Computed values

At the r2SCAN+rVV10 with HSE06 band edges level, monolayer TiS3 on Pt(110) (remark: the sheet didn't stay whole; this method failed a lab check: a barrier's change between two contacts, against spectra) shows an electron Schottky barrier of 0.245 eV and a hole Schottky barrier of 0.87 eV.